[DFT-PBEsol] α-cristobalite SiO2(101) with 4.9 single silanols per nm², band of the Hf-O stretch of OH bonded to Hf (the 3rd highest in wavenumber of 3 such; 2 modes per cell) at the reacting site after the step O-HfCl(OH)2* + H2O → O-Hf(OH)3* + HCl (earlier: HfCl4 binds at O-H and loses Cl as HCl, then H2O replaces the grafted group's Cl with OH, releasing HCl (twice)), 1.6 nm² cell (remark: not checked against measurements; the product may have lower forms; less sure, as it couples to atoms that were held; rough, from few k-points): IIR per cell (in-plane, x + y) = 300 km/mol
[r²SCAN+rVV10] amorphous InGaZnO4 with 6.9 OH/nm², band of the bend of OH bonded to Al and In (the higher in wavenumber of 2 such; one mode per cell) at the reacting site before the step O-AlCl2* + H2O → O-AlCl(OH)* + HCl (earlier: AlCl3 monomer binds at O-H and loses Cl as HCl), 1.2 nm² surface cell (remark: not checked against measurements; one small patch, and a learned potential made the glass): infrared band strength per cell for out-of-plane polarisation = 6.2 km/mol